Simulation summary

Ir2Pt3P10 (#14), (010)-oriented surface / DFT (r2SCAN) / γ_surf: 1.70 J/m2
Mn3Fe (#47), (110)-oriented surface / DFT (r2SCAN) / γ_surf: 1.77 J/m2
K3Zn7InSn6Sb10 (#161), (0001)-oriented surface / DFT (r2SCAN) / γ_surf: 0.39 J/m2
Li3MgGeP3 (#20), (100)-oriented surface / DFT (r2SCAN) / γ_surf: 0.52 J/m2
LaYSn2O7 (Imma), (011) surface / DFT (r2SCAN) (remark: may be polar) / γ_surf: 1.62 J/m2
Sr2Th2As3P (#166), (11-20)-oriented surface / r2SCAN+rVV10 / γ_surf: 1.47 J/m2
KTlGa2Te3 (#10), (001)-oriented surface / r2SCAN+rVV10 (remark: may be polar) / γ_surf: 0.66 J/m2
MgPt2Be2 (#127), (210)-oriented surface / DFT (r2SCAN) / γ_surf: 1.56 J/m2
K3TeSeSCl (#6), (001)-oriented surface / r2SCAN+rVV10 (remark: may be polar) / γ_surf: 0.30 J/m2
V3AlH (P42/mnm), (110) surface / DFT (r2SCAN) / γ_surf: 2.48 J/m2
KNa11Al4F24 (P1), (10-1) surface / DFT (r2SCAN) / γ_surf: 0.52 J/m2
La2LuYTi4O10S4 (#38), (111)-oriented surface / DFT (r2SCAN) / γ_surf: 0.99 J/m2
BC2P (#33), (110)-oriented surface / DFT (r2SCAN) (remark: may be polar) / γ_surf: 2.44 J/m2
CoNi (#51), (111)-oriented surface / DFT (r2SCAN) / γ_surf: 2.52 J/m2
inverse spinel nickel gallium oxide (#74), (121)-oriented surface / r2SCAN+U / γ_surf: 1.68 J/m2
Mg11N (P-3m1), (10-13) surface / DFT (r2SCAN) / γ_surf: 0.75 J/m2
Mg6In2N (P4/mmm), (111) surface / DFT (r2SCAN) / γ_surf: 0.77 J/m2
ZrSi2O6 (#15), (11-1)-oriented surface / DFT (r2SCAN) / γ_surf: 1.00 J/m2
zirconium sulfocarbide MAX phase (#194), (0001)-oriented surface / DFT (r2SCAN) / γ_surf: 1.69 J/m2
BaO3 (Aea2), (100) surface / DFT (r2SCAN) / γ_surf: 0.44 J/m2
RuS2 (Pbca), (010) surface / DFT (r2SCAN) / γ_surf: 1.13 J/m2
ErTaRu2 (#225), (111)-oriented surface / DFT (r2SCAN) / γ_surf: 2.41 J/m2
Mg2AlSbN4 (Pmn21), (010) surface / DFT (r2SCAN) / γ_surf: 1.36 J/m2
La2YMg2 (#166), (10-14)-oriented surface / DFT (r2SCAN) / γ_surf: 0.93 J/m2
Ni2O3 (R-3c), (10-14) surface / DFT (r2SCAN) / γ_surf: 1.49 J/m2
ScRu2Sb (#225), (110)-oriented surface / DFT-PBEsol / γ_surf: 1.92 J/m2
NbV2 (#227), (211)-oriented surface / r2SCAN+rVV10 / γ_surf: 3.08 J/m2
Na2InAlSn4 (#4), (110)-oriented surface / r2SCAN+rVV10 / γ_surf: 0.62 J/m2
Na2BaO (#139), (001)-oriented surface / DFT (r2SCAN) / γ_surf: 0.22 J/m2
Mo2Si3As3SeS3 (#174), (10-12)-oriented surface / r2SCAN+D4 (remark: may be polar) / γ_surf: 0.90 J/m2
Y3CuSnS7 (#173), (0001)-oriented surface / DFT (r2SCAN) (remark: may be polar) / γ_surf: 0.79 J/m2
Sb2SiO5 (#15), (30-2)-oriented surface / r2SCAN+rVV10 / γ_surf: 0.79 J/m2